Calculated properties

Gd4VO4Se4 (space group C2/m) | r²SCAN | avg. spin mag. moment per V (own + induced): 1 μ_B
CaSnVF6 (space group P-31c) | r2SCAN+U | avg. spin mag. moment per V (own + induced): 3 μ_B
CsAcCoO4 (space group P21/m) | r2SCAN+U | avg. spin mag. moment per Co (own + induced): 5 μ_B
Zr3Mn2Rh (space group P4/mmm) | r²SCAN | avg. spin mag. moment per Mn (own + induced): 2.33 μ_B
GeV4Se4S4 (space group F-43m) | r²SCAN | avg. spin mag. moment per V (own + induced): 1.53 μ_B
Hf2Mn3Ge (space group R-3m) | r²SCAN | avg. spin mag. moment per Mn (own + induced): 2.23 μ_B
TiAu (space group P4/mmm) | r²SCAN | avg. spin mag. moment per Ti (own + induced): 1.06 μ_B
Bi3OsO7 (space group P21) | r²SCAN | avg. spin mag. moment per Os (own + induced): 2.45 μ_B
KNaTcBr6 (space group P-31c) | r2SCAN+rVV10 | avg. spin mag. moment per Tc (own + induced): 3 μ_B
Sr2PtRuO6 (space group C2/m) | r²SCAN | avg. spin mag. moment per Pt (own + induced): 0.61 μ_B | avg. spin mag. moment per Ru (own + induced): 2.6 μ_B
CuWO4 (space group P21/c) | r2SCAN+U | avg. spin mag. moment per Cu (own + induced): 1 μ_B
BaCu3Pd4O12 (space group Im-3) | r²SCAN | avg. spin mag. moment per Cu (own + induced): 0.70 μ_B
Mn2(SO4)(OH)2 (space group C2/c) | r2SCAN+U | avg. spin mag. moment per Mn (own + induced): 5 μ_B
MgCdMnCl6 (space group P42nm) | r2SCAN+U | avg. spin mag. moment per Mn (own + induced): 5 μ_B
MoOF (space group C2/m) | r²SCAN | avg. spin mag. moment per Mo (own + induced): 2.92 μ_B
TlCr2SnO8 (space group C2/m) | r²SCAN | avg. spin mag. moment per Cr (own + induced): 0.50 μ_B
WO(AsO4) (space group C2/c) | r2SCAN+U (remark: Some of its fitted couplings may be false, so none of these values can be relied on) | avg. spin mag. moment per W (own + induced): 1 μ_B
Rb2MnTe2 (space group Ibam) | r²SCAN | avg. spin mag. moment per Mn (own + induced): 4.88 μ_B
Cs3AgMn2Br8 (space group P-3m1) | r2SCAN+U+rVV10 | avg. spin mag. moment per Mn (own + induced): 5 μ_B
C28H26Mn2N4O10 (space group P-1) | r2SCAN+rVV10 | avg. spin mag. moment per Mn (own + induced): 5 μ_B
MoNiPt2 (space group I4/mmm) | r²SCAN | avg. spin mag. moment per Mo (own + induced): 0.37 μ_B
Sc2TiZn3 (space group P4/mmm) | r²SCAN | avg. spin mag. moment per Ti (own + induced): 1.23 μ_B
CaLaCoNbO6 (space group Pc) | r2SCAN+U | avg. spin mag. moment per Co (own + induced): 3 μ_B
K2VH2F8 (space group P21/c) | r2SCAN+U | avg. spin mag. moment per V (own + induced): 1 μ_B
NaYCoWO6 (space group P21) | r2SCAN+U | avg. spin mag. moment per Co (own + induced): 3 μ_B
Li2FeBr4 (space group Cmmm) | r2SCAN+U | avg. spin mag. moment per Fe (own + induced): 4 μ_B
Sr2Co2As2N (space group C2/m) | r²SCAN (remark: With all its spins parallel, the crystal lies 88 meV per spin above this order in r2SCAN, which is far less than in the model. So its spins don't follow the model, and none of these values can be relied on) | avg. spin mag. moment per Co (own + induced): 1.79 μ_B
V2WMn (space group P4/mmm) | r²SCAN | avg. spin mag. moment per V (own + induced): 1.18 μ_B | avg. spin mag. moment per Mn (own + induced): 2.52 μ_B
CdMnAl4Se8 (space group P-4) | r2SCAN+rVV10 | avg. spin mag. moment per Mn (own + induced): 5 μ_B
Ba2HfVO6 (space group I4/mmm) | r2SCAN+U | avg. spin mag. moment per V (own + induced): 1 μ_B
KCaCrCl6 (space group P-31c) | r2SCAN+U+rVV10 | avg. spin mag. moment per Cr (own + induced): 3 μ_B
Co(PF6)2 (space group P-1) | r2SCAN+U+rVV10 | avg. spin mag. moment per Co (own + induced): 3 μ_B